DFT results

gas-phase dissociative ionization e⁻ + ZnMe2(NCMe) → ZnMe2⁺ + MeCN + 2 e⁻, NCMe: acetonitrile; B2GP-PLYP-D3(BJ)//ωB97X-D3(BJ) (remark: not checked against measurements); thermochemical threshold E$_{th}$(0 K) 9.08 eV
the aqueous equilibrium [VO(O2)(OH)(H2O)2] ⇌ [VO(O2)(OH)2]⁻ + H2O + H⁺, ligand, in any protonation state: peroxide; PBE0-D3(BJ)/SMD//B3LYP-D4 with 12 explicit outer waters (remark: the same calculation in ωB97M-V/SMD missed its lab check; the method's mean absolute error on like measurements is 2.2 log units); negative base-10 logarithm of the acid dissociation constant at 25 °C -0.8
amorphous InGaZnO4, O atom (bonded to 1 In and 3 Zn at 1.98 to 2.15 Å), defect-free, quenched sample 8; HSE06 on r²SCAN geometries (remark: such values missed their lab check; a learned potential made the glass); ¹⁷O NMR quadrupolar coupling parameter C_Q -2.57 MHz
gas-phase dissociative electron attachment e⁻ + SiMeI2 → SiI2⁻ + CH3; B2GP-PLYP-D3(BJ)//ωB97X-D3(BJ) (remark: not checked against measurements); thermochemical threshold E$_{th}$(0 K) 0.37 eV